Formula  Space group  Method  Result
SrBr2  P4/n, tetragonal  r2SCAN+rVV10  16 component of the elastic stiffness tensor in Voigt notation 1.9 GPa
Rb3Ti3P7S25  P6_3, hexagonal  r2SCAN+rVV10  11 component of the elastic stiffness tensor in Voigt notation 30.4 GPa; 12 component of the elastic stiffness tensor in Voigt notation 14.0 GPa; 13 component of the elastic stiffness tensor in Voigt notation 9.5 GPa; 33 component of the elastic stiffness tensor in Voigt notation 20.7 GPa; 44 component of the elastic stiffness tensor in Voigt notation 4.8 GPa
Cu2CdO4  I41/a  r²SCAN  11 component of the elastic stiffness tensor in Voigt notation 201 GPa; 12 component of the elastic stiffness tensor in Voigt notation 97.7 GPa; 13 component of the elastic stiffness tensor in Voigt notation 113 GPa; 33 component of the elastic stiffness tensor in Voigt notation 332 GPa; 44 component of the elastic stiffness tensor in Voigt notation 62.3 GPa; 66 component of the elastic stiffness tensor in Voigt notation 42.3 GPa
MgMnTi2O6  R3, rhombohedral  r2SCAN+U  15 component of the elastic stiffness tensor in Voigt notation -6.5 GPa